According to TASK, a Si dangling bond (backed by two C and one N) with P substituted for the Si, near the interface of nitrided SiO2 on 4H-SiC(11-20) (0.7 Å on the 4H-SiC side of interface 2) (remark: one site in one model; the same calculation in HSE06 missed its lab check) has a position of the +1/0 charge transition level relative to the valence-band maximum of 4H-SiC of 0.28 eV.